{"formula": "Nb13LiO33", "sg": "C2/m", "case": "+0.75% shear, axes [100] and [010]", "xc": "DFT-PBEsol", "shear stress [GPa]": 0.101}
{"formula": "rhombohedral BiBaO3", "sg": "R-3", "case": "+3.6% shear, axes [0001] and [11-20]", "xc": "DFT-r2SCAN", "shear stress [GPa]": 1.385}
{"formula": "rutile VO2", "sg": "P42/mnm", "case": "+3% shear, axes [001] and [100]", "xc": "PBEsol+U", "shear stress [GPa]": 3.794}